Simulation summary

| Formula | Space group | Case | Method | Remark | E(ε) − E(0) [meV atom⁻¹] | Average in-plane stress (σxx + σyy)/2 (tensile > 0) [GPa] |
|---|---|---|---|---|---|---|
| NiS6Ti3 | R-3, #148 | (0001) biaxial strain, ε = +0.8% | GFN1-xTB (tight binding) | doubtful: it relaxed to a cell whose proportions differ from the given one's by over 8% | 1.053 | 0.772 |